freestanding ZrO2 membrane with (001) faces and 6 cation layers, derived from the centrosymmetric Pbcn polymorph, indices for (a, b, c) = (5.0, 5.6, 5.2) Å, 1 H2O(ads) per 28 Å² on each side
functional: r²SCAN+rVV10
remark: not checked against measurements; the Pbcn crystal isn't quite a minimum; it may have no barrier to the lower form; only metastable
mean Bader charge of the cations in cation layer 1, counted inward from the surface and averaged over the two faces: 2.65 e
mean Bader charge of the cations in cation layer 2, counted inward from the surface and averaged over the two faces: 2.68 e
mean Bader charge of the cations in cation layer 3, counted inward from the surface and averaged over the two faces: 2.68 e

freestanding HfO2 membrane with (011) faces and 12 cation layers, derived from the polar oIII polymorph (Pca2_1), polar along c, each face carrying 3 H2O per 37 Å² cell, with 1 H⁺ fewer on the positive face and 1 more on the negative face
functional: r²SCAN+rVV10
remark: not checked against measurements
⟨q_Bader⟩ of cations in cation layer 1 (numbered from the surface that P points to): 2.66 e
⟨q_Bader⟩ of cations in cation layer 2 (numbered from the surface that P points to): 2.67 e
⟨q_Bader⟩ of cations in cation layer 3 (numbered from the surface that P points to): 2.66 e
⟨q_Bader⟩ of cations in cation layer 4 (numbered from the surface that P points to): 2.66 e
⟨q_Bader⟩ of cations in cation layer 5 (numbered from the surface that P points to): 2.66 e
⟨q_Bader⟩ of cations in cation layer 6 (numbered from the surface that P points to): 2.66 e

freestanding Hf0.5Zr0.5O2 membrane with (001) faces and 6 cation layers, derived from the polar oIII polymorph (Pca2_1), 2 OH⁻ attached to the positive polar surface and 2 H⁺ to the negative one per 53 Å², 1×2 in-plane supercell, polar c axis, Hf planes alternating with Zr planes
functional: r²SCAN+rVV10
remark: not checked against measurements
⟨q_Bader⟩ of cations in cation layer 1 (numbered from the surface that P points to): 2.62 e
⟨q_Bader⟩ of cations in cation layer 2 (numbered from the surface that P points to): 2.66 e
⟨q_Bader⟩ of cations in cation layer 3 (numbered from the surface that P points to): 2.67 e
⟨q_Bader⟩ of cations in cation layer 4 (numbered from the surface that P points to): 2.67 e
⟨q_Bader⟩ of cations in cation layer 5 (numbered from the surface that P points to): 2.67 e
⟨q_Bader⟩ of cations in cation layer 6 (numbered from the surface that P points to): 2.62 e